| Formula | Symmetry | System | Method | Result | lab value |
|---|---|---|---|---|---|
| YCoAl₅ | P4/mmm | ε_[100] = +3%, uniaxial | LDA | N(E) within ~0.2 eV of EF 0.282 states/eV per atom | - |
| SrAg₂PbS₄ | I4̄2m | ε_[100] = -0.75%, uniaxial | TM | N(E) within ~0.2 eV of EF 0.560 states/eV per atom | - |
| BaSrGa | F4̄3m | - | rev-vdW-DF2 | N(E) within ~0.2 eV of EF 1.182 states/eV per atom; mean magnitude of the group velocity on the Fermi surface 2.643 10⁵ m/s | - |
| Zr4SnPN2 | P-6m2 | - | GGA-PBEsol | N(E) within ~0.2 eV of EF 0.340 states/eV per atom; G_Hill 96.76 GPa; polycrystalline Young's modulus (Hill) 244.0 GPa; elastic modulus C11 270.6 GPa; elastic modulus C12 107.8 GPa; elastic modulus C13 118.3 GPa | - |
| SrCd₂Ge₂ | I4/mmm | - | GGA-PBEsol | N(E) within ~0.2 eV of EF 0.411 states/eV per atom; unscreened plasma energy averaged over polarisation directions 4.508 eV; intraband plasma energy for polarisation parallel to the basal plane 3.979 eV; c-axis Drude plasma frequency 5.413 eV; direction-averaged ρλ 16.67 10⁻¹⁶ Ω m²; basal-plane ρλ 22.65 10⁻¹⁶ Ω m² | - |
| TaNi₃Al₂ | P4/mmm | - | r²SCAN | N(E) within ~0.2 eV of EF 0.645 states/eV per atom; unscreened plasma energy averaged over polarisation directions 6.406 eV; intraband plasma energy for polarisation parallel to the basal plane 7.011 eV; c-axis Drude plasma frequency 4.980 eV; direction-averaged ρλ 6.862 10⁻¹⁶ Ω m²; basal-plane ρλ 5.670 10⁻¹⁶ Ω m² | - |
| tetragonal SrRuO₃ | I4/mcm | ε_[001] = -2%, uniaxial | GGA-PBEsol | N(E) within ~0.2 eV of EF 0.642 states/eV per atom; spin polarisation near the Fermi level -17.91 %; maximum spin magnetic moment on a single atom 0.786 μB | unstrained SrRuO3 (perovskite, Pnma): ordered moment 1.4 μB (for Ru, neutron diffraction) |
| ScHfCo₄ | F4̄3m | - | HSE06 | N(E) within ~0.2 eV of EF 0.742 states/eV per atom | - |